Ta on Al's site in wurtzite AlN [P63mc] (charge +1, spin 1/2, about Cs symmetry, nucleus: Al with 4 N at 1.87 to 1.89 Å, 3.22 Å from the atom with the most spin, mean of 2 alike) was studied in DD-PBE0 on HSE06 geometries, where its ²⁷Al quadrupolar coupling constant equals -3.00 MHz and its atomic spin population (Voronoi partitioning) equals 0.008 electrons.
Within PBEsol on HSE06 geometries, C on Al's site next to C on O's site in α-Al2O3 [R-3c] (charge 0, spin 1/2, about C1 symmetry, nucleus: Al with 5 O at 1.83 to 1.98 Å and 1 C at 2.23 Å, 2.23 Å from the atom with the most spin) is found to have a ²⁷Al quadrupolar coupling constant of 2.95 MHz and an atomic spin population (Voronoi partitioning) of 0.025 electrons.